Simulation summary

Within r²SCANh, Cs$_2$HfBr$_5$I (I4mm) (ε = +2% along [110], all other strain components zero) is found to have a theoretical band gap of 3.8 eV.

BaPtCd3 (I4mm) was studied in HSE06, where its theoretical band gap equals 0.0 eV.

Within N12-SX, Sb$_4$S$_3$SeTe$_2$ (R3m) is found to have a theoretical band gap of 0.3 eV.

CuAsS (P-3m1) was studied in HSE06, where its theoretical band gap equals 0.0 eV.

GeSn4C (Cm) (at 1.5 GPa) was studied in r²SCAN, where its theoretical band gap equals 0.0 eV.

Within HSE06, BeInAlTe4 (I-4) is found to have a theoretical band gap of 1.4 eV.

Within HSE06, KTlO$_2$ (R$\bar{3}$m) is found to have a theoretical band gap of 2.1 eV.

Within GGA-PBEsol, Sr$_2$TlInBr$_6$ (R3) is found to have a theoretical band gap of 3.5 eV.

CsCl-type MnPd (+2% (110) biaxial strain, out-of-plane dimension fixed) was studied in LDA (remark: not the ground state), where its theoretical band gap equals 0.0 eV. Measurements on unstrained MnPd (P4/mmm) find a band gap of 0 eV (metallic, no gap).

LaCuSn (P6$_3$mc) was studied in PBEsol+SOC, where its theoretical band gap equals 0.0 eV.

ordered Mg$_{0.25}$Hg$_{0.75}$Se (P$\bar{4}$3m) was studied in HSE03, where its theoretical band gap equals 0.6 eV.

Pt$_2$Cu$_3$Ni$_3$ (Fmmm) was studied in GGA-PBEsol, where its theoretical band gap equals 0.0 eV.

Within optB88-vdW, ZrHf$_2$SSe$_5$ (P3m1) is found to have a theoretical band gap of 0.4 eV.

RbCdAsF6 (P312) was studied in r²SCANh, where its theoretical band gap equals 5.4 eV.

Within optB88-vdW, Mg$_2$HgZn$_3$Se$_6$ (P3m1) (using the Mg$_2$HgZn$_3$S$_6$ cell parameters) is found to have a theoretical band gap of 0.8 eV.

Within HSE06, LiAg$_3$I$_4$ (I$\bar{4}$2m) (+3% equibiaxial strain in (001)) is found to have a theoretical band gap of 3.0 eV.

Within HSE06, TiZr$_2$S$_3$Se$_3$ (P3m1) is found to have a theoretical band gap of 0.9 eV.

Within GGA-PBEsol, RbY$_2$InS$_4$ (P$\bar{6}$m2) is found to have a theoretical band gap of 1.4 eV.

Within HSE06+D3(BJ), ReSeTe (Pm) is found to have a theoretical band gap of 0.0 eV.

Within DD-RSH-CAM, CsKBi$_2$O$_5$ (P1) is found to have a theoretical band gap of 3.4 eV.

Within HSE06, AcRhH$_6$ (R$\bar{3}$m) is found to have a theoretical band gap of 3.2 eV.

Na$_2$HfI$_6$ (R$\bar{3}$) was studied in r²SCAN+D3(BJ), where its theoretical band gap equals 2.5 eV.

V2CO (R3m) was studied in revTPSS, where its theoretical band gap equals 0.0 eV.

Within LDA, Rb$_2$MoOBr$_5$ (I4mm) (using the Cs$_2$MoOBr$_5$ cell parameters) is found to have a theoretical band gap of 0.3 eV.